{"formula": "non-crystalline In–Ga–Zn oxide with [In]:[Ga]:[Zn] = 1:1:4", "case": "Ga atom (neighbours O at 1.82, 1.86 and 1.90 Å; nearest metal In at 3.02 Å; 1.74 Å from the defect) with the most spin in its sphere at an O vacancy (charge +1; the missing O was bonded to 1 In, 1 Ga and 1 Zn; nearest metals Ga at 1.7 Å, In at 2.1 Å, Zn at 2.4 Å, In at 3.5 Å and In at 3.5 Å)", "xc": "DFT (r2SCAN)", "remark": "a learned potential made the glass; it may ionize in a larger cell; this form is never the stable one in HSE06", "atomic s spin population ρs in the PAW sphere [electrons]": 0.086, "α minus β p-electron population in the atom's PAW sphere [electrons]": 0.080, "d component of the site-projected spin magnetisation (PAW sphere) [electrons]": 0.013}
{"formula": "the reaction N2* → 2 N* on Ir(111) precovered with 13.6 F per nm²", "case": "1.03 nm² cell", "xc": "r2SCAN+rVV10//rev-vdW-DF2", "remark": "the same calculation in rev-vdW-DF2 missed its lab check on clean surfaces' barriers; the barrier may be too high, as the path starts above the reactants' lowest state", "intrinsic activation energy of the surface step, from the adsorbed reactant [eV]": 4.05, "reverse reaction barrier with respect to separately adsorbed products [eV]": 1.31, "apparent activation barrier, referenced to the gas-phase reactant [eV]": 2.77, "ΔEa,app (covered − clean), with gas-phase reference states [eV]": 0.97}
{"formula": "interstitial O in amorphous In-Zn oxide (In:Zn = 5:1)", "case": "at a site where it rests at charge 0 as a peroxide ion, with O bonded to In at 2.26 Å, In at 2.33 Å, and O bonded to Zn at 2.06 Å, In at 2.29 Å, In at 2.36 Å", "xc": "hybrid DFT (HSE06)", "remark": "a learned potential made the glass; not checked against measurements, and a related check on crystals missed; one site in one model", "(2-/0) defect level above the top of the valence band [eV]": 1.36}
{"formula": "potassium interstitial in methylated silica glass (SiCOH) with two methyls per three silicon atoms", "case": "charge +1, Fermi level at mid-gap, mean over cells' lowest sites", "xc": "HSE06 on r2SCAN geometries", "remark": "not checked against measurements; the glass is a bond-switching model", "solution energy relative to a free potassium atom [eV]": -2.86}